compound, symmetry, method, mean nearest-neighbour (NN) distance of strontium for a coordination number of 5 [angstrom]
Zn2Ca3SrN4, Amm2, GGA-PBEsol, 2.557